Computed values

compound; system; theory; remark; ¹⁷O quadrupole coupling constant (C_Q) [MHz]
amorphous Ga-Zn oxide (Ga:Zn = 2:1); "O atom (bonded to 2 Ga and 1 Zn; to 2 Ga without the defect; 3.54 Å from the defect) at an O vacancy (charge +2; the missing O was bonded to 2 Ga and 1 Zn; nearest metals Ga at 1.9 Å, Ga at 2.2 Å, Zn at 2.5 Å, Ga at 3.4 Å and Ga at 3.5 Å)"; HSE06 on r²SCAN geometries; "such values missed their lab check; a learned potential made the glass"; 5.83